Calculated properties

* AgCNSe in Pnnm, -2.4% biaxial strain in the (010) plane: DFT (r2SCAN) maximum first-shell N–neighbour separation r_max 1.170 Å, ε_⊥ (normal to the (010) plane) 1.678 %
* Ta₂W₃N₅ in Amm2, +1% biaxial strain parallel to (001): DFT (r2SCAN) maximum first-shell N–neighbour separation r_max 2.241 Å, ε_⊥ (normal to the (001) plane) -0.636 %
* C₅H₅FBrN in P2₁/m, under 3 GPa pressure: HSE06+D3 maximum first-shell N–neighbour separation r_max 1.059 Å, change in cell volume -16.90 %
* wurtzite-derived Mg₂PN₃, +2.4% biaxial strain parallel to (100): hybrid DFT (HSE06) maximum first-shell N–neighbour separation r_max 1.706 Å, ε_⊥ (normal to the (100) plane) -1.458 %